Within revPBE, the (11-20) surface of InGaPAs (R3m) (8.3 Å film) (remark: doubtful: it includes the strain energy of another functional's geometry) is found to have an E_surf of 0.47 J/m2.
The (001) surface of rock-salt ZrN (Fm-3m) (4.6 Å film) was studied in DFT-PBEsol, where its vacuum work function equals 2.66 eV. Experimentally, ZrN (Fm-3m) has a work function of 3.9 eV.